DFT results

When the reaction Si-C + HBr → Si-Br + H-C of one molecule with one Si-C bond in non-crystalline SiCN hydrogenated to 39 at.% H (cell formula Si36N22C28H54) (before reaction, with the molecule sitting by one 1.87 Å bond taken as typical, where the attacked silicon bonds to 1 N and 3 C and the departing carbon to 2 H and 2 Si, making angles of 105°, 113° and 117° with the bond) is calculated with r2SCAN+rVV10 (remark: the glass is a bond-switching model), the Bader charge of the attacked Si is 2.86 e, the Bader charge of the leaving C is -1.46 e, the Bader charge of the molecule's Br is -0.17 e and the Bader charge of the transferred H is 0.16 e.
When the reaction Si-O + H2O → Si-OH + H-O of one molecule with one Si-O bond in porous organosilicate glass (SiCOH) with two methyl groups to three Si (modelled as Si27C18O45H54) (at one 1.63 Å bond picked as typical, with the attacked Si bonded to 3 O and 1 C, and the leaving O to 2 Si at an angle of 133° to the bond, with the molecule beside it, before it reacts) is calculated with r2SCAN+rVV10 (remark: the glass is a bond-switching model), the Bader charge of the attacked Si is 3.15 e, the Bader charge of the leaving O is -1.64 e, the Bader charge of the molecule's O is -1.26 e and the Bader charge of the transferred H is 0.61 e.
We ran r2SCAN+rVV10 on the reaction Si-O + H2O → Si-OH + H-O of one molecule with one Si-O bond in amorphous SiO2 (low density) (single typical site, bond length 1.61 Å, target Si coordination: 4 O, leaving O coordination: 2 Si, bond angle at O: 146°, evaluated for the reaction product) (remark: the glass is a bond-switching model) and found that its Bader charge of the attacked Si is 3.25 e, its Bader charge of the leaving O is -1.49 e, its Bader charge of the molecule's O is -1.45 e and its Bader charge of the transferred H is 0.68 e.
When the reaction Si-O + H2O → Si-OH + H-O of one molecule with one Si-O bond in a-SiOCN (11 at.% H, Si40O40N18C10H14 supercell) (at one 1.67 Å bond picked for a low product, with the attacked Si bonded to 3 O and 1 C, and the leaving O to 2 Si at an angle of 172° to the bond, at the transition state) is calculated with r2SCAN+rVV10 (remark: the glass is a bond-switching model), the Bader charge of the attacked Si is 3.08 e, the Bader charge of the leaving O is -1.53 e, the Bader charge of the molecule's O is -1.41 e and the Bader charge of the transferred H is 0.65 e.
When the reaction Si-H + HF → Si-F + H2 of one molecule with one Si-H bond in amorphous Si40C44H60 (SiC:H, [H] = 42 at.%) (at one 1.48 Å bond picked as typical, with the attacked Si bonded to 1 H and 3 C, and the leaving H to 1 Si, before the molecule comes) is calculated with r2SCAN+rVV10 (remark: the glass is a bond-switching model), the Bader charge of the attacked Si is 2.72 e and the Bader charge of the leaving H is -0.67 e.
We ran r2SCAN+rVV10 on the reaction Si-F + HBr → Si-Br + HF of one molecule with one Si-F bond in 7 at.% F-doped silica glass (SiOF) modeled as Si36F8O68 (at one 1.58 Å bond picked for a low product, with the attacked Si bonded to 1 F and 3 O, and the leaving F to 1 Si, at the transition state) (remark: the glass is a bond-switching model) and found that its Bader charge of the attacked Si is 3.18 e, its Bader charge of the leaving F is -0.80 e, its Bader charge of the molecule's Br is -0.43 e and its Bader charge of the transferred H is 0.48 e.
When the reaction Si-O + HBr → Si-Br + H-O of one molecule with one Si-O bond in amorphous organosilica (SiCOH) with a quarter of its siloxane linkages replaced by Si-CH2-Si (represented by Si32C16O48H32) (once the molecule has reacted with one 1.64 Å bond chosen for a low TS, where the attacked Si had bonds to 3 O and 1 C, and the leaving O to 2 Si with a bond angle of 135°) is calculated with r2SCAN+rVV10 (remark: the glass is a bond-switching model), the Bader charge of the attacked Si is 3.01 e, the Bader charge of the leaving O is -1.47 e, the Bader charge of the molecule's Br is -0.70 e and the Bader charge of the transferred H is 0.65 e.
When the reaction Si-N + HF → Si-F + H-N of one molecule with one Si-N bond in glassy Si4O5N2 (at the top of the barrier, for one 1.62 Å bond picked for a low TS, first shell of attacked Si: 4 N, of leaving N: 2 Si, angle at that N: 142°) is calculated with r2SCAN+rVV10 (remark: a learned potential made the glass; the attacked bond doesn't fully break), the Bader charge of the attacked Si is 3.10 e, the Bader charge of the leaving N is -2.15 e, the Bader charge of the molecule's F is -0.79 e and the Bader charge of the transferred H is 0.60 e.
When the reaction Si-O + H2 → Si-H + H-O of one molecule with one Si-O bond in glassy Si2N2O (at one 1.65 Å bond picked as typical, with the attacked Si bonded to 1 O and 3 N, and the leaving O to 2 Si at an angle of 115° to the bond, before the molecule comes) is calculated with r2SCAN+rVV10 (remark: a learned potential made the glass), the Bader charge of the attacked Si is 3.13 e and the Bader charge of the leaving O is -1.65 e.
When the reaction Si-H + H2S → Si-SH + H2 of one molecule with one Si-H bond in Si44N62H26 model of a-SiN:H with 20% hydrogen content (at one 1.47 Å bond picked as typical, with the attacked Si bonded to 1 H and 3 N, and the leaving H to 1 Si, before the molecule comes) is calculated with r2SCAN+rVV10 (remark: the glass is a bond-switching model), the Bader charge of the attacked Si is 2.98 e and the Bader charge of the leaving H is -0.67 e.
When the reaction Si-Si + H2 → Si-H + H-Si of one molecule with one Si-Si bond in hydrogenated amorphous silicon, with 10% H (modelled as H12Si108) (at one 2.44 Å bond picked as typical, with the attacked Si bonded to 4 Si, and the leaving Si to 4 Si at angles of 99°, 107° and 132° to the bond, at the transition state) is calculated with r2SCAN+rVV10 (remark: a learned potential made the glass; other bonds change too; the highest of 4 saddles), the Bader charge of the attacked Si is 0.37 e, the Bader charge of the leaving Si is -0.08 e, the Bader charge of the molecule's attacking H is -0.52 e and the Bader charge of the transferred H is -0.71 e.